Calculated properties

crystal  case  functional  remark  minimum H-bond length, adsorbate N-H···O (H···acceptor distance) [Å]
pyrrole adsorbed on α-cristobalite SiO2(101) with 2.4 OSiMe3 and 2.4 OH per nm²  intact molecule, surface coverage 0.61 nm^-2  r²SCAN+rVV10  one of several forms of this termination  2.01